Calculated properties

| formula | system | method | remark | result |
|---|---|---|---|---|
| vacuum-separated Hf0.5Zr0.5O2 (011) slab containing 8 cation planes and constructed from the non-centrosymmetric orthorhombic structure (space group Pca2_1) | slab with 1 O replaced per side in a 37 Å² cell (2 F per replaced atom), c as the polar axis, Hf planes alternating with Zr planes, positive/negative faces defined as cut | r2SCAN+rVV10 | not checked against measurements; the film left that phase as it relaxed, and what it became depends on the search | bulk-referenced out-of-plane strain between cation planes 1 and 2 (labeled from the face with positive bound polarization charge) -17.1 %; bulk-referenced out-of-plane strain between cation planes 2 and 3 (labeled from the face with positive bound polarization charge) 10.5 %; bulk-referenced out-of-plane strain between cation planes 3 and 4 (labeled from the face with positive bound polarization charge) -4.8 %; bulk-referenced out-of-plane strain between cation planes 4 and 5 (labeled from the face with positive bound polarization charge) 8.2 %; bulk-referenced out-of-plane strain between cation planes 5 and 6 (labeled from the face with positive bound polarization charge) -1.3 %; bulk-referenced out-of-plane strain between cation planes 6 and 7 (labeled from the face with positive bound polarization charge) 8.8 % |
| vacuum-separated HfO2 (011) slab containing 8 cation planes and constructed from the non-centrosymmetric orthorhombic structure (space group Pca2_1) | polar axis c, in-plane lattice relaxed, with areas as cut, with 1 × (OH⁻ added on the positive face and H⁺ added on the negative face) per 37 Å² cell | r2SCAN+rVV10 | not checked against measurements | bulk-referenced out-of-plane strain between cation planes 1 and 2 (labeled from the face with positive bound polarization charge) -22.1 %; bulk-referenced out-of-plane strain between cation planes 2 and 3 (labeled from the face with positive bound polarization charge) 11.7 %; bulk-referenced out-of-plane strain between cation planes 3 and 4 (labeled from the face with positive bound polarization charge) -2.0 %; bulk-referenced out-of-plane strain between cation planes 4 and 5 (labeled from the face with positive bound polarization charge) 3.0 %; bulk-referenced out-of-plane strain between cation planes 5 and 6 (labeled from the face with positive bound polarization charge) -1.2 %; bulk-referenced out-of-plane strain between cation planes 6 and 7 (labeled from the face with positive bound polarization charge) 5.3 % |
| m-ZrO2 (001) slab in vacuum (P21/c, 2 cation layers) | uncovered surfaces | r2SCAN+rVV10 | this method missed its lab check; it may have no barrier to the lower form; only metastable | Δd_1,2/d_bulk (cation layers counted from the surface, average of both surfaces) 0.7 % |
| free-standing (110) film of 5 cation layers cut from zinc blende (F-43m) AlN | pristine surface, indexed using lattice parameters 4.4, 4.4 and 4.4 Å | r2SCAN+rVV10 | this method missed its lab check | Δd_1,2/d_bulk (cation layers counted from the surface, average of both surfaces) -15.1 %; Δd_2,3/d_bulk (cation layers counted from the surface, average of both surfaces) 2.9 % |